Simulation summary

With r²SCAN+rVV10, we obtain for the reaction O-SiHMe2* + H → O-SiHMe(CH2)* + H2 (hydrogen abstraction by a radical; following O-H* + SiH2Me2 → O-SiHMe2* + H2; the grafted Si is bonded to one O of the surface) on α-cristobalite SiO2(101) with 4.9 single silanols per nm² (1.63 nm² cell) (remark: not checked against measurements) an activation energy Ea measured from the adsorbed state of 0.29 eV, a ΔE‡ relative to separated reactants of 0.21 eV, an activation barrier for the reverse reaction, starting from the adsorbed products of 0.38 eV and an overall barrier Eb (biggest climb from any state to a downstream state, up to and including desorption) of 0.29 eV.